rSCAN run on Cs₃PSe₂S [Cm, #8] (remark: doubtful: it includes the strain energy of another functional's geometry) finished: enthalpy of mixing ΔH_mix from the R3m end members Cs₃PS₃ and Cs₃PSe₃ = 1.760 meV atom⁻¹
HSE run on Cs3PSeS2 [Cm] finished: enthalpy of mixing ΔH_mix from the R3m end members Cs₃PS₃ and Cs₃PSe₃ = 0.286 meV atom⁻¹